First-principles data

vacancy-ordered double perovskite Cs2ZrBr6 [Fm-3m] | DFT (r2SCAN) | ΔE$_{f}$ -2.1 eV atom⁻¹ [observed: formation enthalpy -1665 kJ/mol (298 K)]
Hf2S3Se [Pm], -0.75% biaxial strain in the (100) plane | HSE06+D3 (remark: without LO-TO splitting) | ω$_{max}$(Γ) 331 cm^-1
trigonal InGa$_{3}$N$_{3}$As [No. 156] | SCAN+rVV10 (remark: doubtful: the cell isn't fully relaxed) | average volume per atom 15 Å3/atom
cubic Ti$_{2}$NbCu [No. 225] | DFT (r2SCAN) | ΔE$_{f}$ 0.0 eV atom⁻¹